Calculated properties

Cu5SnPb (space group P4/mmm)
functional: PBEsol
calculated E_g: 0.0 eV

intermetallic Mo₂Fe₃Ni₄ (space group C2/m, #12)
functional: r2SCAN
remark: doubtful
calculated E_g: 0.0 eV

Cd₅OSe₄ (space group I-4m2, #119)
functional: HSE06
calculated E_g: 1.2 eV

intermetallic Hf₄TiPt₃ (space group Cmmm, #65), in the Ta₄TiPt₃ lattice
functional: GAM
calculated E_g: 0.0 eV